{"compound": "Au5Hf3", "space_group": "#123", "system": "(110) face, 12.4 Å thick film", "method": "r²SCAN", "⟨d_NN⟩ [Å]": 2.825, "z_max − z_min of the slab's atomic positions [Å]": 10.15, "shortest interatomic distance d_min [Å]": 2.753}
{"compound": "NiCo2", "system": "(001) film, parent-cubic {100} orientation, with a thickness of about 10 Å", "method": "HSE06", "calculated band-gap energy [eV]": 0.00}
{"compound": "VTiSc2O6", "space_group": "#146", "method": "revM06", "remark": "not the ground state", "calculated largest eigenvalue gap in the neighborhood of the Fermi level [eV]": 3.687, "calculated energy of the lowest unoccupied state relative to the highest occupied state [eV]": 3.687, "maximum local spin moment [μ_B]": 2.615}
{"compound": "NiCoRu2", "space_group": "#187", "method": "GGA-PBEsol", "net magnetic moment μ [μB per atom]": 0.20}
{"compound": "Ga2RhSr6", "space_group": "#189", "system": "(10-10) face, 15.3 Å thick film", "method": "r²SCAN", "specific surface energy [J m-2]": 0.51}
{"compound": "Tl5ScS4", "space_group": "#12", "method": "TASK", "electron effective mass m* [m₀]": 0.42}
{"compound": "Mo3Pd2N", "space_group": "P4132", "method": "r2SCAN+SOC", "DOS near E_F (about ±0.4 eV) [states/eV per atom]": 0.514}
{"compound": "AgCd2GaS4", "space_group": "I-42m", "method": "r²SCAN", "electron effective mass m* [m₀]": 0.16}
{"compound": "Ni4Ti3", "space_group": "#148", "system": "Ni-site Pt (Pt_Ni) (8-fold site), substitution level 1/16", "method": "LDA", "DOS near E_F (about ±0.4 eV) [states/eV per atom]": 0.952}
{"compound": "Zn2PdMg5", "space_group": "#69", "system": "neutral Mg vacancy (V_Mg) (6-fold site), supercell size: 32 atoms", "method": "GGA-PBEsol", "DOS near E_F (about ±0.4 eV) [states/eV per atom]": 0.348}
{"compound": "Nb2GaC", "space_group": "R-3m", "system": "(11-20) surface, 4.7 Å film", "method": "HSE06", "DOS near E_F (about ±0.2 eV) [states/eV per atom]": 0.484}
{"compound": "Zr4FeCo", "space_group": "I422", "method": "GGA-PBEsol", "DOS near E_F (about ±0.4 eV) [states/eV per atom]": 1.089}